First-principles data

Ti4CoRh in #123 by r2SCAN meta-GGA -> density of states within about 0.2 eV of the Fermi level 0.625 states/eV per atom, shear modulus (Hill average) 81.00 GPa, Young's modulus (Hill average) 209.1 GPa, elastic constant C11 287.6 GPa, elastic constant C12 107.9 GPa, elastic constant C13 117.8 GPa
MgMn2SeTe2 in #71 by r2SCAN meta-GGA (remark: not the ground state) -> lowest optical phonon at the zone centre (negative if imaginary) 70.51 cm⁻¹
La2GaAl2Sb in #187 by TM -> formation energy -0.7 eV per atom
BaTeBr6 in #12 by DFT (PBEsol) -> density 4.343 g/cm³, mean distance to the nearest neighbour 2.785 Å, lattice constant a 8.631 Å, lattice constant b 9.409 Å, lattice constant c 7.957 Å, β of the conventional cell 118.3 °